DFT results

formula, space group, theory, formation energy [eV per atom]
NaTi3Ru3AlBi, "I-4m2, #119", r²SCAN, -0.7
Ni6GaO8, "Fm-3m, #225", r²SCAN, -1.3
Sc2Hf3P6, "C2/m, #12", r²SCAN, -1.3
SRO, "P-6m2, #187", r²SCAN, -1.9